First-principles data

Formula	Space group	Method	PBEsol orbital moment on the atom with the largest magnetic moment [Bohr magnetons]
CuAl2-type FeGe₂	-	PBEsol with spin-orbit coupling in second variation	0.051
tetragonal Fe₃Ni₄Al	I4/mmm, tetragonal	PBEsol with spin-orbit coupling in second variation	0.048